DFT results

- YMnSi (Pnma): Meep, on r2SCAN wire-grid extinction ratio at 365 nm 25.0 dB, wire-grid transmittance at 365 nm 66 %
- CaNb6Sn6 (P6/mmm): Meep, on r2SCAN+rVV10 wire-grid extinction ratio at 365 nm 31.4 dB, wire-grid transmittance at 365 nm 65 %
- orthorhombic Ti6ON2 (Pnnm): Meep, on r2SCAN wire-grid extinction ratio at 365 nm 25.2 dB, wire-grid transmittance at 365 nm 65 %
- tetragonal Cs2V5O13 (I4mm): Meep, on r2SCAN+U with the gap of HSE06 wire-grid extinction ratio at 365 nm 1.2 dB, wire-grid transmittance at 365 nm 90 %
- cubic CaMg3Ti4O12 (Im-3): Meep, on r2SCAN+U with the gap of HSE06 wire-grid extinction ratio at 365 nm 0.3 dB, wire-grid transmittance at 365 nm 96 %
- MnP-type MoAs: Meep, on r2SCAN wire-grid extinction ratio at 365 nm 38.1 dB, wire-grid transmittance at 365 nm 63 %
- Ba4ZnO (Cmcm): Meep, on r2SCAN wire-grid extinction ratio at 365 nm 5.2 dB, wire-grid transmittance at 365 nm 51 %
- cubic Ag4CdIn (F-43m): Meep, on r2SCAN wire-grid extinction ratio at 365 nm 16.1 dB, wire-grid transmittance at 365 nm 64 %
- orthorhombic Sc5Se3 (Pnma): Meep, on r2SCAN wire-grid extinction ratio at 365 nm 14.7 dB, wire-grid transmittance at 365 nm 62 %
- monoclinic RhTh3Te2 (C2/m): Meep, on r2SCAN+rVV10 wire-grid extinction ratio at 365 nm 29.6 dB, wire-grid transmittance at 365 nm 65 %
- orthorhombic YMoO3 (Pnma): Meep, on r2SCAN+U with the gap of HSE06 wire-grid extinction ratio at 365 nm 3.3 dB, wire-grid transmittance at 365 nm 90 %
- monoclinic Y5Re2O12 (C2/m): Meep, on r2SCAN with the gap of HSE06 wire-grid extinction ratio at 365 nm 1.3 dB, wire-grid transmittance at 365 nm 87 %
- orthorhombic Sc4AsS2 (Cmcm): Meep, on r2SCAN wire-grid extinction ratio at 365 nm 16.2 dB, wire-grid transmittance at 365 nm 67 %
- tetragonal ZrPd2 (I4/mmm), gap: HSE06, wavelength: 365, period: 100, width: 30, height: 100: Meep, on r2SCAN wire-grid extinction ratio at 365 nm 29.7 dB, wire-grid transmittance at 365 nm 72 %
- monoclinic AlTa2Se6 (C2/m): Meep, on r2SCAN+rVV10 wire-grid extinction ratio at 365 nm 10.9 dB, wire-grid transmittance at 365 nm 74 %
- hexagonal SmPd2Pt3 (P6/mmm): Meep, on r2SCAN wire-grid extinction ratio at 365 nm 25.2 dB, wire-grid transmittance at 365 nm 67 %
- cubic perovskite LaCuO3: Meep, on r2SCAN+U with the gap of HSE06 wire-grid extinction ratio at 365 nm 20.8 dB, wire-grid transmittance at 365 nm 64 %
- Ac3Zn8 (Immm): Meep, on r2SCAN wire-grid extinction ratio at 365 nm 26.2 dB, wire-grid transmittance at 365 nm 66 %
- tetragonal ThCo2Sn2 (P4/nmm): Meep, on r2SCAN wire-grid extinction ratio at 365 nm 28.7 dB, wire-grid transmittance at 365 nm 65 %
- hexagonal Ti3Rh2In3 (P-62m): Meep, on r2SCAN wire-grid extinction ratio at 365 nm 37.5 dB, wire-grid transmittance at 365 nm 64 %
- Hf2CO (R-3m): Meep, on r2SCAN wire-grid extinction ratio at 365 nm 10.3 dB, wire-grid transmittance at 365 nm 58 %
- hexagonal NbMoTe4 (P-6m2): Meep, on r2SCAN wire-grid extinction ratio at 365 nm 39.9 dB, wire-grid transmittance at 365 nm 61 %
- rhombohedral MoF3 (R-3c): Meep, on r2SCAN with the gap of HSE06 wire-grid extinction ratio at 365 nm 0.0 dB, wire-grid transmittance at 365 nm 96 %
- orthorhombic ScNiAl2 (Cmcm), gap: HSE06, wavelength: 365, period: 100, width: 30, height: 150: Meep, on PBEsol wire-grid extinction ratio at 365 nm 26.9 dB, wire-grid transmittance at 365 nm 65 %